Calculated properties

Calculations on a (0001)-oriented hexagonal intermetallic CaNi₂Zn₃ surface [P6/mmm, hexagonal] (spin polarization neglected) with r2SCAN yield a specific surface energy of 1.39 J m⁻².

With Boltzmann equation in r2SCAN, with Li's mass set to 63.5, we obtain for chalcopyrite-type LiPN₂ (temperature: 300, mass of: Li, mass: 63.5) a coherence fraction κC/(κP + κC) at 300 K from r2SCAN BTE calculations with one element's mass modified of 2.11 %, a r2SCAN BTE 4ph share of heat-carrying phonon scattering at T = 300 K with mass substitution on one element of 6.2 %, a κ-weighted median phonon MFP at 300 K with mass substitution on one element (Boltzmann transport, r2SCAN meta-GGA) of 92.8 nm, a BTE-calculated LTC along the a axis at 300 K using r2SCAN with one element assigned a different mass of 15.95 W/mK, a b-direction κph at 300 K from the Peierls–Boltzmann equation at the r²SCAN level, with one element assigned a different atomic mass of 15.95 W/mK and a c-axis lattice thermal conductivity at 300 K from the Boltzmann transport equation in r2SCAN with the atomic mass of one element altered of 15.51 W/mK.

Calculations on cubic ordered In₀.₇₅Al₀.₂₅Sb [P4̄3m, cubic] with Boltzmann equation in r2SCAN yield a proportion of κL due to wave-like phonon tunnelling at 300 K (Boltzmann equation, r2SCAN) of 0.80 %, a ratio of maximum to minimum directional lattice thermal conductivity at 300 K from the Boltzmann transport equation with the r2SCAN functional of 1.00, a lowest principal lattice thermal conductivity at 300 K from the phonon Boltzmann equation with r2SCAN force constants of 12.79 W/mK, a r2SCAN BTE mode-averaged phonon linewidth normalized by frequency at 300 K of 0.71 % and a mean phonon thermal conductivity at 300 K calculated with the r2SCAN functional of 12.79 W/mK.

With r2SCAN, we obtain for SrMg5In2 [Immm] a redness minus yellowness (a* − b*) of 1.4.

With a fit to the RPA's screening (on r2SCAN's bands), we obtain for orthorhombic TaNbO₅ (tantalum niobium oxide) [Pnma, orthorhombic] an inverse screening length of 1.18 Å⁻¹.

With r2SCANh, we obtain for orthorhombic Na₂W₂O₇ (sodium tungsten oxide) [Cmc2₁, orthorhombic] an E_form of -2.30 eV atom⁻¹. Measurements on Na2W2O7 (Cmce) find a formation enthalpy of -574.8 kcal/mol (298 K).

Calculations on Lu2UO6 [P321] (temperature: 900, bands: hse06, carriers: electrons, doping: 19) with strained cells' stresses (r2SCAN) yield a longitudinal modulus M passed to AMSET of 206 GPa.

With r2SCAN+U, we obtain for tetragonal Sr₂MnSbO₆ [I4/m, tetragonal] an E_form of -2.53 eV atom⁻¹.

With Boltzmann equation in the hybrid HSE06, we obtain for rhombohedral ZnAlPS [R3m, rhombohedral] a coherence fraction κC/κL at 300 K (HSE06, BTE) of 0.41 %, a highest-to-lowest directional ratio of lattice thermal conductivity κl at 300 K obtained by solving the BTE with HSE06 of 1.18, a HSE06 Boltzmann-transport lattice thermal conductivity κl along the poorest-conducting direction at 300 K of 19.70 W/mK, a mean fractional phonon linewidth ⟨Γ/ω⟩ at T = 300 K from HSE06 of 0.8 % and an average lattice thermal conductivity at 300 K (HSE06) of 22.1 W/mK.

With r2SCAN, with independent particles, we obtain for tetragonal ZrNbSb (zirconium niobium antimonide) [I4/mmm, tetragonal] an extinction coefficient k of the film at 365 nm of 1.91 and an index of refraction of the film at 365 nm of 2.52.

With r2SCAN, we obtain for orthorhombic Gd₄O₄Se₃ [Amm2, orthorhombic] a bulk modulus B of 92 GPa.

Calculations on CaNdYBeO5 [Pna21] with r2SCAN yield a D_calc of 5.74 g/cm3 and a signed distance to the hull of all other phases (positive above) of -6 meV/atom.

Calculations on Mn5VO8 [C2/m] with r2SCAN+U yield a D_calc of 4.65 g/cm3 and a signed distance to the hull of all other phases (positive above) of -4 meV/atom.

Calculations on Ni2Se3 [P-31c] with r2SCAN yield a magnetic moment of 0.06 μB/atom.

With r2SCAN, we obtain for orthorhombic LaZn₃As₃ (lanthanum zinc arsenide) [Pnma, orthorhombic] a κL along the highest-κ direction at 300 K (r2SCAN, BTE) of 2.77 W/mK.

With r2SCAN, we obtain for tetragonal Ca₂Pd₃Sb₄ (calcium palladium antimonide) [I4/mmm, tetragonal] a mean atomic volume of 23.5 Å³ per atom.